DFT results

At the r2SCAN molecular dynamics level, the recoil ejection of Hf from the surface of monoclinic HfO₂(1̄11) with a hydroxylated surface of 2.3 μ1-OH and 2.3 bridging OH per nm², in which 0.8 OH per nm² were replaced by Cl (kick along the outward normal to the Hf atom, which has 6 Hf-O and 1 Hf-Cl bonds to the surface and lies 1.91 Å below the highest atom, 1.31 nm² cell at 0 K) (remark: not checked against measurements) shows an outward kinetic energy left to the HfClO(OH) once it has escaped (estimated after a recoil of 23.75 eV) of 1.69 eV and an outward kinetic energy left to the HfClO(OH) once it has escaped (estimated after a recoil of 35.21 eV) of 12.19 eV.